Computed values

MACE-MPA-0 (machine-learned potential) run on Sr4Bi2S in I4/mmm finished: formation energy = -1.18 eV per atom
LAK run on RuPd3Pt2Si3 in Amm2 finished: calculated band gap = 0.00 eV
r2SCAN run on Rb3RhO4 in I4/mmm finished: magnetic moment = 0.25 μB per atom
r2SCAN run on cubic HfMgNi4 in F-43m finished: density = 9.339 g/cm³, mean distance to the nearest neighbour = 2.525 Å, lattice constant a = 6.777 Å, mean distance from the Hf site to its 16 nearest neighbours = 2.842 Å